Simulation summary

compound & space group & case & functional & lowest optical phonon at the zone centre (negative if imaginary) [cm⁻¹] \\
\hline
BeCd2O3 & Imm2 & -1.6% biaxial strain in the (001) plane & r2SCAN meta-GGA & 59.66 \\